Computed values

Compound	Symmetry	Case	Theory	Remark	Result
β-Mo2N	-	dilute-limit Cu incorporation	r2SCAN	it replaces Mo	dissolution energy at saturation 0.85 eV; solute relaxation volume -0.8 Å³ per solute atom
beta-Ga2O3	C2/m	Fe_Ga–Zn_Ga center	HSE06	-	binding energy (Fermi level at the host's own trapped hole's level, energy released on pairing) 0.01 eV; binding energy (Fermi level in the middle of the gap, energy released on pairing) 0.03 eV; binding energy (Fermi level at the conduction band minimum, energy released on pairing) -0.36 eV; binding energy (neutral pair from neutral constituents, energy released on pairing) 0.35 eV
α-Si3N4	P31c	Rh_Si defect, direct coordinates 0.08 0.51 0, Wyckoff symbol 6c	r²SCAN with HSE06 band edges	-	unpaired-electron count n_unp at a net charge of +1 0.00; unpaired-electron count n_unp at a net charge of 0 1; unpaired-electron count n_unp at a net charge of -2 1; unpaired-electron count n_unp at a net charge of -3 0.00
SnGeO4	I4_1md	Ge_i defect	r²SCAN with HSE06 band edges	further charges may be stable	charge-state transition level (+2/+4) referenced to the VBM 1.99 eV; charge-state transition level (+2/+4) under the CBM 1.07 eV; charge-state transition level (+1/+2) referenced to the VBM 3.00 eV; charge-state transition level (+1/+2) under the CBM 0.06 eV; charge-state transition level (0/+1) referenced to the VBM 3.04 eV; charge-state transition level (0/+1) under the CBM 0.01 eV
CaV4O10	Aem2	(100) slab, top layer half a layer of O, then VO	r2SCAN	-	site-projected magnetic moment of the outermost V atoms 0.15 Bohr magnetons
CdSnP2 chalcopyrite	-	v_Cd defect, in the growth regime where the defect forms most readily	r²SCAN+rVV10 with HSE06 band edges	further charges may be stable	defect formation energy at mid-gap 2.20 eV
PdPt2F9	C2	(11-2) slab, top layer PtF2, then F, from the bulk band edges	r2SCAN	-	VBM depth below vacuum 7.6 eV
SnB2O3F2	P31m	H_i defect	r²SCAN+rVV10 with HSE06 band edges	further charges may be stable	charge-state transition level (−1/+1) referenced to the VBM 3.32 eV; charge-state transition level (−1/+1) under the CBM 2.49 eV
NdMgGa	P-62m	(0001) slab, top layer Nd3Ga, then Mg3Ga2	r2SCAN	-	vacuum work function 3.1 eV
Pb(OH)Cl	Pnma	(100) slab, top layer PbH, then O, from the bulk band edges	r2SCAN	-	CBM depth below vacuum 1.8 eV
K4Er3ScO8	R-3m	H_i defect, in the growth regime where the defect forms most readily	r²SCAN with HSE06 band edges	-	formation energy (charge +1, Fermi level at VBM) -1.35 eV; formation energy (charge -1, Fermi level at VBM) 5.89 eV
Na2CeSb2S6	C2/m	N_S defect, Wyckoff 8j, (x, y, z) = (0.24, 0.17, 0.73), defect E_f minimized over growth conditions	r²SCAN+rVV10 with HSE06 band edges	further charges may be stable	formation energy (charge +1, Fermi level at VBM) 3.11 eV; formation energy (charge -1, Fermi level at VBM) 3.50 eV